Task: estimate the HSE12s+SOC result for a neutral Mg vacancy in cubic ordered Ba<sub>0.5</sub>Sr<sub>0.5</sub>Mg<sub>2</sub> [F-43m] (24-atom supercell).
Answer: density of states within about 0.4 eV of the Fermi level 0.743 states/eV per atom

Task: estimate the DFT-LDA result for Pd8ON15 [P1] (middle pair) (remark: doubtful: it includes the strain energy of another functional's geometry).
Answer: interaction energy of the pair (negative for attraction) 0.060 eV

Task: estimate the HSE06 hybrid DFT result for a Ni substitutional on Rh in cubic RhAgCaH<sub>6</sub> [F-43m] (1 out of 4).
Answer: calculated widest gap near the Fermi level 2.769 eV and calculated gap between filled and empty levels 0.000 eV

Task: estimate the r2SCAN meta-GGA result for a Hf substitutional on La in tetragonal Ru<sub>2</sub>LaSrGe<sub>2</sub> [P4mm] (1 out of 4).
Answer: lattice constant a 4.318 Å, lattice constant c 7.189 Å, mean distance from the doped site to its 9 nearest neighbours 2.857 Å and change in volume per atom -1.703 %

Q: What does HSE06 hybrid DFT give for a neutral Ge vacancy in trigonal Al<sub>3</sub>AgY<sub>3</sub>Ge<sub>2</sub> [P31m] (27-atom supercell, elemental reference states) (remark: doubtful: it includes the strain energy of another functional's geometry)?
A: The defect formation energy is 2.3 eV.

Experimentally, AlOCl (orthorhombic) has a formation enthalpy of -793.3 kJ/mol (298 K).
Task: estimate the r²SCAN+rVV10 result for orthorhombic AlOCl (aluminum chloride oxide) [Pca2<sub>1</sub>].
Answer: energy of formation -2.7 eV per atom

Task: estimate the DFT (PBEsol) result for a Cr substitutional on Be in B3 beryllium telluride (1 out of 27).
Answer: net spin moment of the cell 4 μB and largest spin moment on one atom 3.529 μB

Q: What does r2SCAN meta-GGA give for tetragonal Sr<sub>4</sub>GeS<sub>5</sub> [I4] (remark: doubtful: the cell's symmetry or starting geometry may have kept it from a lower structure)?
A: The lattice constant a is 9.417 Å and the lattice constant c is 6.007 Å.

Task: estimate the HSE06 hybrid DFT result for the (110) face of tetragonal Ni<sub>4</sub>IrSc<sub>5</sub> [P4/mmm] (4.4-Å-thick slab) (remark: doubtful).
Answer: density of states within about 0.2 eV of the Fermi level 0.567 states/eV per atom

Q: What does r2SCAN meta-GGA give for monoclinic Zn<sub>3</sub>Cd<sub>3</sub>S<sub>4</sub>Se<sub>2</sub> [Cm]?
A: The mean electron mass is 0.15 electron masses.

Task: estimate the PET-MAD-S 1.6 (machine-learned potential) result for monoclinic ZnBeTeS [Cm].
Answer: energy of formation -0.7 eV per atom

Q: What does r2SCAN meta-GGA give for the (110) face of orthorhombic AlIn<sub>2</sub>As<sub>3</sub> [C222<sub>1</sub>] (5.6-Å-thick slab) (remark: doubtful: the cells may differ in a second way, such as a distortion that only some of them made, so their differences needn't come from the stated change)?
A: The electron affinity is 3.9 eV.

Q: What does SCAN+rVV10 give for Mn substituting for Cr in YCr2O6 [P-31m] (1 in 6)?
A: The density of states within about 0.4 eV of the Fermi level is 0.391 states/eV per atom, the spin polarisation near the Fermi level is 100 %, the net spin moment of the cell is 10 μB and the largest spin moment on one atom is 2.695 μB.

Q: What does r2SCAN meta-GGA give for Cd substituting for In in ScInS2 [R-3m] (1 in 7)?
A: The lattice constant a is 3.751 Å, the lattice constant c is 22.13 Å and the change in volume per atom is -1.048 %.

Q: What does r2SCAN meta-GGA give for monoclinic Sr<sub>2</sub>Ba<sub>2</sub>N<sub>2</sub>FBr [P2/m]?
A: The energy of formation is -1.8 eV per atom.

Task: estimate the DFT-LDA result for orthorhombic Al<sub>8</sub>Rh<sub>2</sub>NiCoIr<sub>2</sub> [Imm2].
Answer: density of states within about 0.4 eV of the Fermi level 0.416 states/eV per atom